r2SCAN predicts that decohesion at a (111) layer of lithium atoms substituting for rhodium in Rh in Fm3̄m (Li at the cleaved surface after relaxation, Li areal density 4.0 nm⁻², i.e. 1 per 4 in-plane primitive cells, uncharged cell, interlayer spacing 2.19 Å at the cut) has a partial charge on lithium from Bader analysis of 0.86 e, a shortest lithium-rhodium distance of 2.701 Å and a Li height above the topmost host atom of 0.27 Å.
optB88-vdW on rev-vdW-DF2 geometries predicts that an ordered monolayer of the thiol C6H5F9S (R-SH → RS* + H*, R = 1H,1H,2H,2H-perfluorohexyl, H* on a surface anion) on clean monoclinic HfO₂(1̄11) (remark: this kind of calculation missed its lab check; at one density or more, protons moved, so the layer isn't quite the equation's product) has a grafting density that minimizes the energy per molecule (candidates 2.29 and 3.44) of 2.29 molecules/nm².
transition-state theory on r2SCAN+rVV10 predicts that the reaction Hf(NMe2)4 → C8H23HfN4* + H* (by C-H scission; Hf(NMe2)4 = tetrakis(dimethylamido)hafnium) at a full inhibitor layer of acetylacetone (enol) (bound by Hacac → C5H7O2* + ½ H2; 3.3 per nm²) on pristine Mo(110) (A = 1.54 nm², P = 10 Pa) (remark: not checked against measurements; with estimated vibrations) has an Ea(from adsorbed state, 250 °C) in the Arrhenius rate law of 2.12 eV, a log10 of the frequency factor for reaction of the adsorbed molecule in s⁻¹ at 250 °C of 9.1, a decadic logarithm of the rate coefficient in s⁻¹ for reaction out of the adsorbed state at 250 °C of -11.3 and a log10 γ (γ = reaction probability per collision) at 250 °C of -24.2.
r2SCAN+rVV10 predicts that atomic Cl adsorbed on amorphous SiO2 with 2.1 OSiMe3 and 2.1 OH per nm² (coverage of 0.69 × 10¹⁴ cm⁻²) (remark: distant slab atoms move, so it may depend on the cell's size; one small patch, and a learned potential made the glass; the surface is metastable, as it has a lower form; at best metastable, as a reacted form is lower in r2SCAN+rVV10) has a sum of the net atomic Bader charges over the adsorbate of -0.27 e, a change in vacuum level on adsorption of -0.33 eV and a magnitude of the net Hirshfeld spin moment on the adsorbate of 0.63 Bohr magnetons.
ωB97M(2)//PBE0-D3(BJ) gives the gas-phase reaction [B(OtBu)3]2 → 2 B(OtBu)3 (remark: not checked against measurements; the dimer is a loose pair) a dissociation enthalpy (T = 298 K) of 24.7 kJ mol⁻¹.
PBEsol (partly with r2SCAN force constants) + T-matrix and Boltzmann transport gives Y on Ga's site in β-Ga2O3 in C2/m (octahedral Ga site, neutral, 1e20 defects/cm³, axes b < c < a) (remark: the same calculation in r2SCAN missed its lab check) an a-axis phonon thermal conductivity at 300 K of 10.5 W/(m K), a κL along b at 300 K of 17.6 W/(m K) and a phonon thermal conductivity normal to the (001) plane at 300 K of 13.3 W/(m K).
scalar-relativistic MP2 gives an isolated neutral Ga–Sr atom pair (lowest-energy electronic solution found, vs. two non-interacting atoms) (remark: not checked against measurements) an interaction energy at a separation of 1.5 Å of 21.05 eV, an interaction energy at a separation of 1.6 Å of 15.09 eV, an interaction energy at a separation of 1.8 Å of 7.978 eV, an interaction energy at a separation of 2 Å of 4.091 eV, an interaction energy at a separation of 2.2 Å of 1.946 eV and an interaction energy at a separation of 2.4 Å of 0.807 eV.
RPBE//rev-vdW-DF2 gives CH3C(C)CHC(CH3)CH2O adsorbed on Ru(10-11) (remark: the same calculation in rev-vdW-DF2 missed its lab check) a formation energy referenced to gas-phase CH₄, H₂O and H₂ of 7.63 eV.
harmonic transition-state theory on r2SCAN+rVV10//rev-vdW-DF2 predicts that dissociation of adsorbed AlHCl into AlCl* and H* on Al-terminated Al₃Ti(110) (remark: the same calculation in rev-vdW-DF2 missed its lab check on barriers) has a log10 of the forward rate constant in s⁻¹ at 200 °C of 9.5, a log10 of the forward rate constant in s⁻¹ at 300 °C of 10.2, a log10 of the forward rate constant in s⁻¹ at 400 °C of 10.7 and a base-10 logarithm of the per-site reverse rate constant in s⁻¹ at 300 °C and unit coverages of 10.5.
r2SCAN predicts that an O atom (bonded to 3 In and 1 Ga at 1.87 to 2.20 Å) in non-crystalline InGaZnO₄ formed by cooling at 270 kelvin per picosecond (pristine structure from quench run 4) (remark: such values missed their lab check; a learned potential made the glass) has a ¹⁷O quadrupole coupling C_Q (eQV_zz/h) of -1.63 MHz and a ηQ of 0.85.
rev-vdW-DF2 predicts that H₂O* ⟶ OH* + H* at the Ni-terminated (100) facet of δ-phase Ni₂Si (lattice constants b < a < c) has an O-H bond length in the transition state (breaking bond) of 1.38 Å, a ν‡ (magnitude of the imaginary frequency, fixed slab) of 961 cm-1, a net Bader charge on the adsorbate in the activated complex of -0.43 e and a zero-point energy contribution to the forward activation barrier of -0.19 eV.
r2SCAN+rVV10 gives a short-circuited Al(001)/PbZr₀.₅Ti₀.₅O₃(001)/Al(001) capacitor with a tetragonal P4mm film (17 cation planes thick, ending in PbO, ordered alloy, fcc Al strained to fit the film, abrupt single-domain model, planes counted from the interface that the polarization points away from) (remark: not checked against measurements; an electrode reconstructed) a mean net Bader charge on the cations of cation layer 13 of 1.40 e, a mean net Bader charge on the cations of cation layer 14 of 2.46 e, a mean net Bader charge on the cations of cation layer 15 of 1.40 e, a mean net Bader charge on the cations of cation layer 16 of 2.46 e and a mean net Bader charge on the cations of cation layer 17 of 0.59 e.
LAK ΔSCF on r2SCAN geometries gives the O atom (of those within 4 Å) whose 1s level changes most at an O vacancy (charge +2) in amorphous In-Zn-O with In:Zn = 5:1 (remark: not checked against measurements; a learned potential made the glass; without the cell's charged background, about 0.2 eV higher per unit of positive charge; some sites aren't minima in HSE06; some sites include a lasting rearrangement of the glass) an average O 1s chemical shift from the mean oxygen binding energy in the defect-free film (8 sites) of 0.41 eV, an O 1s core-level binding energy shift relative to the O average in the defect-free film (minimum over 8 sites) of -0.17 eV and an O 1s core-level shift (CLS) from the mean O 1s BE of the defect-free film, maximum across 8 sites of 0.82 eV.
r2SCAN+rVV10 gives wurtzite-type Al₀.₆₇Sc₀.₃₃N with yttrium substituted on 8.33% of the cation sites ((0001) layer biaxially strained by -1%, one Al₂₈Sc₁₆Y₄N₄₈ quasirandom cell, no configurational averaging) an ECN(N) of 3.7 and a mean bond length around N of 1.963 Å.
r2SCAN gives an O atom (bonded to 2 Ga and 1 Zn; 2.66 Å from the defect) at an O vacancy (charge 0; the missing O was bonded to 3 Ga; nearest metals Ga at 1.4 Å, Ga at 1.6 Å, Ga at 3.3 Å, Zn at 3.3 Å and Zn at 3.3 Å) in amorphous In-Ga-Zn oxide (In:Ga:Zn = 1:3:2) (remark: such values missed their lab check; a learned potential made the glass) a ¹⁷O quadrupole coupling C_Q (eQV_zz/h) of 4.91 MHz and a ηQ of 0.60.
PBEsol predicts that B₄LuRu in Pbam (geometry optimized at the r²SCAN level, axis convention c < a < b) has a G/A (ballistic) across (111) of 0.272 ×10¹⁵ S/m².
LDA on r2SCAN+rVV10 geometries gives an unsupported 6-cation-layer (001) slab cleaved from ferroelectric o-ZrO₂ (Pca21) (polar axis: c, cell: 1x2 (53 Å²), positive face: F⁻ added, negative face: F replaces O, 3 of each per cell) (remark: not checked against measurements) an energy of the uncleaved crystal above the bulk monoclinic phase (space group P21/c) of 40.1 meV per cation and a vacuum level on the side the polarization points toward minus that on the opposite side of -0.31 eV.
RPBE//rev-vdW-DF2 gives the reaction SiHN(C(CH3)(NCH(CH3)2))(CH(CH3)2)* → iPr-amd* + SiH* on Ni/Si-terminated NiSi(010) (axes b < a < c) (iPr-amd: N,N'-diisopropylacetamidinate) (remark: not checked against measurements) a reaction energy for separately adsorbed reactants and products of -0.69 eV.
r2SCAN+rVV10 predicts that a surface N atom (bonded to 3 Al, and to Si of the adsorbate; 0.2 Å above the adsorbate-free surface's top heavy atom) beside reacted SiMe2(NMe2)2 (split into C4H12NSi (on Al and N) and C2H6N (on Al)) on clean (101̄0)-oriented AlN surface (coverage 1.08 × 10¹⁴ cm⁻²) (remark: other products may be lower) has a distance from N to its nearest bonded Al neighbour of 1.94 Å, a distance from N to its farthest bonded Al neighbor of 1.96 Å and a N(surface)-Si(adsorbate) bond distance of 1.76 Å.
B2GP-PLYP-D3(BJ)//ωB97X-D3(BJ) predicts that the gas-phase dissociation Ge(OMe) → Ge + OCH3 (remark: not checked against measurements; an atom's spin-orbit lowering may be too small) has a dissociation energy at 0 K of 3.74 eV.
ωB97X-D3(BJ) predicts that the gas-phase reaction H2O + SiF(OSiH3)3 → HF + Si(OH)(OSiH3)3 (second reactant: a molecular model of a fluoride; surface modeled: silica) has an activation entropy ΔS‡ at 298 K and 1 bar for the singlet pathway from isolated reactants of -171.9 J/(mol K) and a ZPE contribution to ΔH‡ relative to the separated reactants on the singlet surface of 6.3 kJ mol⁻¹.
r2SCAN gives monoclinic (P21/c) ZrO2 with Gd on 6.25% of the cation sites, Ga on 6.25% of the cation sites and compensating vacancies on 3.12% of the O sites (stress-free, one quasi-random Zr28Gd2Ga2O62 cell) a direction-averaged clamped-strain static permittivity of 20.3, a lowest principal static dielectric constant at constant strain of 17.4, an intermediate principal clamped static permittivity ε^S of 21.0 and a largest principal static εr at constant strain of 22.4.
PBEsol + a Boltzmann size-effect model predicts that Heusler Cu₂InLu (orientation-averaged, single crystal, diffuse surface scattering (p = 0)) (remark: not checked against measurements; its bulk resistivity comes from a calculation that missed its lab check) has a 295 K resistivity of a square nanowire, 5 nm × 5 nm cross-section of 40.7 μΩ-cm, a 295 K resistivity of a square nanowire, 10 nm × 10 nm cross-section of 27.1 μΩ-cm, a 295 K resistivity of a square nanowire, 20 nm × 20 nm cross-section of 20.2 μΩ-cm and a 295 K resistivity of a square nanowire, 50 nm × 50 nm cross-section of 16.2 μΩ-cm.
PBE0-D3(BJ) gives the gas-phase reaction TeBr2 + H2O → TeBr(OH) + HBr (remark: not checked against measurements) a 298 K reaction enthalpy of 75.4 kJ mol⁻¹ and an entropy change of the reaction at 298 K and 1 bar of 4 J/(mol K).
r2SCAN + SOC predicts that Ag₅Ba in P6/mmm (r2SCAN lattice parameters and atomic positions) has a ρλ along the a axis at constant λ of 21.7 ×10⁻¹⁶ Ω m², a c-axis ρ₀λ figure of merit in the constant-mean-free-path approximation of 9.08 ×10⁻¹⁶ Ω m² and a resistivity × mean free path (constant MFP, based on direction-averaged conductivity) of 14.8 ×10⁻¹⁶ Ω m².
r2SCAN+rVV10 predicts that a 3-atom Cu cluster on Si(100)-(2×1), with one F on each dimer atom (lowest form found, including any reaction with the surface) (remark: this method missed its lab check; an atom lies within the surface; it reacts with the surface, and a lower structure may well be missing) has a formation energy per atom with respect to bulk metal of 1.24 eV and a binding energy per atom relative to free atoms (positive = bound) of 2.89 eV.
optB88-vdW//rev-vdW-DF2 predicts that MoCl₂ on tetragonal MoSi₂(112) with Si termination (remark: the same calculation in rev-vdW-DF2 missed its lab check) has an E_form (ref. Mo(s), HCl(g), H₂(g)) of -2.80 eV.
LAK on r2SCAN geometries gives a Zn atom (bonded to 4 O; 2.13 Å from the defect) at an O vacancy (charge +2; the missing O was bonded to 2 Ga and 1 Zn; nearest metals Zn at 2.1 Å, Ga at 2.3 Å, Ga at 2.8 Å, Zn at 3.1 Å and In at 3.1 Å) in amorphous In-Ga-Zn oxide (In:Ga:Zn = 2:1:2) (remark: such values missed their lab check; a learned potential made the glass) a ⁶⁷Zn quadrupole coupling constant (C_Q) of 50.2 MHz.
r2SCAN+rVV10 gives wurtzite-type GaN with boron substituted on 16.7% of the cation sites ((0001) film, εxx = εyy = -2%, single SQS cell (Ga₄₀B₈N₄₈), single ferroelectric domain) a clamped-ion piezoelectric constant e33 of -0.97 C/m², a piezoelectric tensor component e33, internal-displacement contribution of 0.84 C/m² and a clamped-ion elastic modulus C33 of 536 GPa.
ωB97X-D3(BJ) predicts that gaseous HfCl4(CO)⁻ (doublet, anion of: carbonyltetrachlorohafnium) has a zero-point energy EZP of 0.310 eV, a harmonic wavenumber of the lowest-frequency vibration of 24 cm-1 and a highest harmonic vibrational frequency of 1999 cm-1.
PBEsol on r2SCAN geometries gives Pb on Cu's site at the top of the slip by 1/6[11-2] on (111) in Cu in Fm-3m (remark: not checked against measurements) a segregation energy at the site closest to the fault plane (negative = bound) of -0.195 eV.
r2SCAN ΔSCF predicts that palladium substituting for indium in bixbyite In₂O₃ in Ia3̄ (charge +1, on the In site with 6 O at 2.18 Å, atom: In with 6 O at 2.11 to 2.22 Å, 3.8 Å from the defect) (remark: such values missed their lab check, which had only other elements) has an indium 3d core-electron binding energy minus its value at the same site in the defect-free lattice of 0.33 eV, an In 3d core-level shift with respect to the site-averaged pristine bulk value of 0.35 eV, an initial-state term of ΔEB(In 3d) (defective minus perfect crystal, same site) of 0.38 eV and a final-state contribution to the In 3d core-level shift relative to the same site in the perfect crystal of -0.05 eV.